Simulation summary

C15H13NO5S (P-1, no. 2) by r²SCAN+rVV10 shifted to the HSE06 gap -> theoretical onset above band gap 0.14 eV, onset of direct absorption at 10 per μm 2.92 eV, direct absorption at 589 nm 0.00 per μm, efficiency of an ideal solar cell 0.5 μm thick by direct absorption 10.7 %
Rb2Li2ZrSe4 (C2/m) by r²SCAN+rVV10 shifted to the HSE06 gap -> theoretical onset above band gap 0.08 eV, onset of direct absorption at 10 per μm 2.95 eV, direct absorption at 589 nm 5.2 per μm, efficiency of an ideal solar cell 0.5 μm thick by direct absorption 26.0 %
LaSc3S6 (P21/m) by r²SCAN shifted to the HSE06 gap -> theoretical onset above band gap 0.75 eV, onset of direct absorption at 10 per μm 3.13 eV, direct absorption at 589 nm 0.58 per μm, efficiency of an ideal solar cell 0.5 μm thick by direct absorption 12.8 %
Li5NAt2 (Immm) by r²SCAN shifted to the HSE06 gap with spin–orbit coupling -> theoretical onset above band gap 0.05 eV, onset of direct absorption at 10 per μm 3.67 eV, direct absorption at 589 nm 0.00 per μm, efficiency of an ideal solar cell 0.5 μm thick by direct absorption 8.5 %
NpPuO6 (P-1) by r²SCAN+rVV10 shifted to the HSE06 gap -> theoretical onset above band gap 0.13 eV, onset of direct absorption at 10 per μm 2.54 eV, direct absorption at 589 nm 0.00 per μm, efficiency of an ideal solar cell 0.5 μm thick by direct absorption 8.2 %
CdAg2GeTe3Se (Cm, no. 8) by r²SCAN+rVV10 shifted to the HSE06 gap -> theoretical onset above band gap 0.03 eV, onset of direct absorption at 10 per μm 1.45 eV, direct absorption at 589 nm 23 per μm, efficiency of an ideal solar cell 0.5 μm thick by direct absorption 20.0 %
Ce2Tl3LiS6 (C2/m, no. 12) by r²SCAN+rVV10 shifted to the HSE06 gap -> theoretical onset above band gap 0.35 eV, onset of direct absorption at 10 per μm 2.31 eV, direct absorption at 589 nm 5.2 per μm, efficiency of an ideal solar cell 0.5 μm thick by direct absorption 21.4 %
GdPS (Pnma) by r²SCAN shifted to the HSE06 gap -> theoretical onset above band gap 0.56 eV, onset of direct absorption at 10 per μm 2.54 eV, direct absorption at 589 nm 6.6 per μm, efficiency of an ideal solar cell 0.5 μm thick by direct absorption 20.2 %
CuTmSrSe3 (Cmcm, no. 63) by r²SCAN shifted to the HSE06 gap (remark: 4f levels left out) -> theoretical onset above band gap 0.76 eV, onset of direct absorption at 10 per μm 3.68 eV, direct absorption at 589 nm 0.00 per μm, efficiency of an ideal solar cell 0.5 μm thick by direct absorption 8.6 %
V3O4F2 (C2/m, no. 12) by r²SCAN+U shifted to the HSE06 gap -> theoretical onset above band gap 0.17 eV, onset of direct absorption at 10 per μm 2.20 eV, direct absorption at 589 nm 4.3 per μm, efficiency of an ideal solar cell 0.5 μm thick by direct absorption 20.1 %
Sn3PbS4 (Pm, no. 6) by r²SCAN+rVV10 shifted to the HSE06 gap -> theoretical onset above band gap 0.69 eV, onset of direct absorption at 10 per μm 1.96 eV, direct absorption at 589 nm 11 per μm, efficiency of an ideal solar cell 0.5 μm thick by direct absorption 13.9 %
BiBaSe2F (P4/nmm, no. 129) by r²SCAN+rVV10 shifted to the HSE06 gap -> theoretical onset above band gap 0.00 eV, onset of direct absorption at 10 per μm 1.43 eV, direct absorption at 589 nm 51 per μm, efficiency of an ideal solar cell 0.5 μm thick by direct absorption 31.7 %
YLaCs2Se4 (P2/m, no. 10) by r²SCAN+rVV10 shifted to the HSE06 gap -> theoretical onset above band gap 0.37 eV, onset of direct absorption at 10 per μm 3.36 eV, direct absorption at 589 nm 0.00 per μm, efficiency of an ideal solar cell 0.5 μm thick by direct absorption 3.3 %
α-NaFeO2-type BiKS2 by r²SCAN shifted to the HSE06 gap with spin–orbit coupling -> theoretical onset above band gap 0.37 eV, onset of direct absorption at 10 per μm 2.25 eV, direct absorption at 589 nm 3.7 per μm, efficiency of an ideal solar cell 0.5 μm thick by direct absorption 18.8 %
Sc2TmLi3Se6 (C2/m, no. 12) by r²SCAN shifted to the HSE06 gap (remark: 4f levels left out) -> theoretical onset above band gap 0.88 eV, onset of direct absorption at 10 per μm 3.16 eV, direct absorption at 589 nm 0.00 per μm, efficiency of an ideal solar cell 0.5 μm thick by direct absorption 2.9 %
La6CrO12 (R-3) by r²SCAN shifted to the HSE06 gap -> theoretical onset above band gap 0.05 eV, onset of direct absorption at 10 per μm 2.22 eV, direct absorption at 589 nm 0.92 per μm, efficiency of an ideal solar cell 0.5 μm thick by direct absorption 20.2 %
HfAc2O2N2 (I4/mmm, no. 139) by r²SCAN shifted to the HSE06 gap -> theoretical onset above band gap 0.17 eV, onset of direct absorption at 10 per μm 4.39 eV, direct absorption at 589 nm 0.00 per μm, efficiency of an ideal solar cell 0.5 μm thick by direct absorption 14.4 %
Li3PrPm2Te6 (C2/m) by r²SCAN+rVV10 shifted to the HSE06 gap (remark: 4f levels left out) -> theoretical onset above band gap 1.22 eV, onset of direct absorption at 10 per μm 2.60 eV, direct absorption at 589 nm 0.0061 per μm, efficiency of an ideal solar cell 0.5 μm thick by direct absorption 5.3 %
Li2Nb2SeS3 (P3m1) by r²SCAN shifted to the HSE06 gap -> theoretical onset above band gap 0.69 eV, onset of direct absorption at 10 per μm 1.90 eV, direct absorption at 589 nm 20 per μm, efficiency of an ideal solar cell 0.5 μm thick by direct absorption 14.8 %
NbRb2I4Br2 (C2/m, no. 12) by r²SCAN+rVV10 shifted to the HSE06 gap -> theoretical onset above band gap 1.10 eV, onset of direct absorption at 10 per μm 2.73 eV, direct absorption at 589 nm 0.17 per μm, efficiency of an ideal solar cell 0.5 μm thick by direct absorption 12.8 %
PdRb4P2Se8 (P-1, no. 2) by r²SCAN+rVV10 shifted to the HSE06 gap -> theoretical onset above band gap 0.22 eV, onset of direct absorption at 10 per μm 3.28 eV, direct absorption at 589 nm 0.00 per μm, efficiency of an ideal solar cell 0.5 μm thick by direct absorption 11.7 %
CuBiCsBr6 (P1, no. 1) by r²SCAN+rVV10 shifted to the HSE06 gap -> theoretical onset above band gap 0.16 eV, onset of direct absorption at 10 per μm 2.00 eV, direct absorption at 589 nm 12 per μm, efficiency of an ideal solar cell 0.5 μm thick by direct absorption 24.8 %
VC2O6 (C2/c, no. 15) by r²SCAN+U shifted to the HSE06 gap -> theoretical onset above band gap 0.32 eV, onset of direct absorption at 10 per μm 3.98 eV, direct absorption at 589 nm 0.00 per μm, efficiency of an ideal solar cell 0.5 μm thick by direct absorption 6.9 %
monoclinic Cu2SiS3 (Cc) by r²SCAN shifted to the HSE06 gap -> theoretical onset above band gap 0.12 eV, onset of direct absorption at 10 per μm 2.89 eV, direct absorption at 589 nm 0.00 per μm, efficiency of an ideal solar cell 0.5 μm thick by direct absorption 11.2 %